First-principles data

At the MACE-MPA-0 (machine-learned potential) level, rhombohedral ReTaS₂Se₂ [R3m] (remark: doubtful: it includes the strain energy of another functional's geometry) shows an E_form of -0.53 eV/atom.
According to DFT-PBEsol, tetragonal AlCoRuTa [P4mm] has an E_form of -0.50 eV/atom.
At the DFT-r2SCAN level, tetragonal InTh₂H₄ [I4/mcm] shows an E_form of -0.56 eV/atom.
At the DFT (LDA) level, trigonal ordered Mg₀.₅Zn₀.₅O [P3m1] (remark: doubtful: it includes the strain energy of another functional's geometry) shows an E_form of -2.31 eV/atom.